Simulation summary

ferroelectric orthorhombic hafnia, O_i–Ti_Hf center, charge +1, spin 1/2, about C1 symmetry, nucleus: O with 1 O at 1.31 Å, 1 Ti at 2.16 Å and 1 Hf at 2.22 Å, part of the defect and with the most spin
functional: DD-PBE0 on HSE06 geometries
remark: this charge is never the stable one; the electron may be partly the host's own; the sign means little, as η is near 1
e²qQ/h for ¹⁷O: -12.6 MHz

θ-aluminum oxide (C2/m, No. 12), Si_Al–Mg_Al center, charge +1, spin 1/2, on the Al site with 4 O at a mean 1.77 Å and the Al site with 6 O at a mean 1.93 Å, about C1 symmetry, nucleus: O with 3 Al at 1.77 to 1.90 Å, 3.09 Å from the atom with the most spin
functional: r²SCAN on HSE06 geometries
remark: HSE06, which gave the structure, may spread the hole too far
e²qQ/h for ¹⁷O: 2.10 MHz
net unpaired spin inside the atomic Voronoi polyhedron: 0.042 electrons

HfSiO4 (I41/amd), Al on Si's site next to Ti on Hf's site, charge +1, spin 1, about C1 symmetry, nucleus: O with 1 Al at 1.76 Å, 1 Ti at 1.95 Å and 1 Hf at 2.81 Å, 2.89 Å from the atom with the most spin
functional: r²SCAN on HSE06 geometries
e²qQ/h for ¹⁷O: -9.14 MHz
net unpaired spin inside the atomic Voronoi polyhedron: 0.603 electrons